First-principles data

According to HSE06 on r2SCAN geometries, a Zn atom (bonded to 4 O; 3.65 Å from the defect) at an O vacancy (charge 0; the missing O was bonded to 3 Ga; nearest metals Ga at 2.2 Å, Ga at 2.3 Å, Ga at 2.3 Å, Zn at 2.8 Å and Ga at 3.1 Å) in amorphous In-Ga-Zn oxide (In:Ga:Zn = 1:4:1) (remark: such values missed their lab check; a learned potential made the glass; includes a lasting rearrangement of the glass) has a zinc-67 quadrupolar coupling C_Q of -29.6 MHz.

At the DFT-r2SCAN level, a Ga atom (bonded to 5 O; 3.72 Å from the defect) at interstitial H (charge +1; as a hydroxyl; nearest metals Ga at 2.5 Å, In at 2.6 Å, In at 2.8 Å, In at 3.1 Å and In at 3.3 Å) in amorphous In-Ga-Zn-O (In:Ga:Zn = 3:2:1) (remark: not checked against measurements; a learned potential made the glass; without the cell's charged background, about 0.2 eV higher per unit of positive charge; with the core hole its sign may differ) shows a ΔEB(Ga 1s, initial state) with respect to the pristine-film Ga average of 0.16 eV and an initial-state Ga 1s core-level binding energy shift relative to the same atom in the defect-free structure of 0.06 eV.

At the HSE06 on r2SCAN geometries level, an O atom (bonded to 2 Ga; to 3 Ga without the defect; 3.72 Å from the defect) at an O vacancy (charge +2; the missing O was bonded to 3 Ga; nearest metals Ga at 2.0 Å, Ga at 2.2 Å, Ga at 2.2 Å, Ga at 3.1 Å and Ga at 3.6 Å) in amorphous oxide of Ga and Zn in the atomic ratio 5:1 (remark: such values missed their lab check; a learned potential made the glass; the sign means little, as η is near 1) shows a ¹⁷O NMR quadrupolar coupling parameter C_Q of 5.12 MHz.

At the RPBE//rev-vdW-DF2 level, the reaction Ir(Me-amd)(CO)₂* → Ir(CH₃NC(CH₃)NCH₂)(CO)₂* + H* on Ir(111) precovered with 5.6 CO per nm² (1.61 nm² cell, Me-amd: N,N'-dimethylacetamidinate) (remark: it binds differently on the clean surface) shows a ΔETS relative to the clean surface (gas-phase reference for both) of 2.16 eV.

According to CCSD(T)//ωB97X-D3(BJ), the F-loss channel forming ReO₂F₂⁻ in DEA to gaseous ReO₂F₃ (remark: not checked against measurements; some of this molecule's thresholds have a large triples correction) has a minimum energy thermochemically required for the reaction at 0 K of 1.38 eV.

At the r2SCAN with half a core hole level, an O atom (neighbours Zn at 2.00 Å (which has 4 O), In at 2.18 Å (6 O), In at 2.22 Å (6 O), In at 2.25 Å (5 O)) in amorphous In-Ga-Zn-O (In:Ga:Zn = 5:1:3) (undefected host, quenched structure no. 5, broadening width 1 eV, energies corrected to reproduce the experimental peak in ZnO) (remark: not checked against measurements; a learned potential made the glass) shows a X-ray absorption cross-section σ at O K-edge peak 1 of 2 of 0.83 Mb and a X-ray absorption cross-section σ at the 2nd of 2 O K-edge peaks of 1.17 Mb.

At the PBEsol on rescaled r2SCAN geometries level, N at a vacancy trap on the Ti sublattice of Si₂Ti [Cmcm] (N adjacent to 3 Si and 1 Ti) (remark: not checked against measurements) shows an Eb of interstitial N to the vacancy (no ZPE, Eb > 0 for attraction) of 0.88 eV and an energy released when the vacancy captures an interstitial N atom (positive if exothermic, with r²SCAN zero-point correction) of 0.88 eV.

At the r2SCAN ΔSCF on r2SCAN+rVV10 geometries level, a surface N atom (bonded to 3 Ga, and to Al of the adsorbate; 0.1 Å above the adsorbate-free surface's top heavy atom; one of 2 alike) beside reacted AlMe3 (split into CH3Al (on Ga and N) and 2 × CH3 (on Ga)) on bare GaN(10-10) (coverage 1.01 per nm²) (remark: its lab check passed, but had no case like this; other products may be lower) shows a N 1s core-level binding energy (CLBE, from the surface's pre-adsorption vacuum level, aligned to one measured peak) of 401.65 eV, a N 1s core-level shift with respect to the substrate line of -0.14 eV, an initial-state component of the N 1s binding energy shift with respect to the substrate line of -0.30 eV and a N 1s XPS shift due to final-state effects, measured from the substrate's own peak of 0.16 eV.